[hybrid DFT (HSE06)] Pt2CuAl3 [P-3m1, trigonal]: elastic stiffness constant C33 = 314.8 GPa, elastic stiffness constant C44 = 58.10 GPa, Poisson's ratio (Hill) = 0.335, longitudinal wave speed c_L in a polycrystal = 4.950 km/s, aggregate shear-wave velocity V_S = 2.465 km/s, Debye temperature from elastic constants = 341.9 K
[hybrid DFT (HSE06)] CdIn2PbO6 [R3, rhombohedral] (remark: without LO-TO splitting): maximum zone-center phonon frequency (no LO-TO splitting) = 607 cm⁻¹
[HISS+SOC] InGa5B2N8 [R3m, rhombohedral]: mean atomic volume = 10.3 Å³/atom
[SevenNet-l3i5 (machine-learned potential)] Ca2AlNbO6 [I4/m, tetragonal] (remark: without LO-TO splitting): maximum zone-center phonon frequency (no LO-TO splitting) = 817 cm⁻¹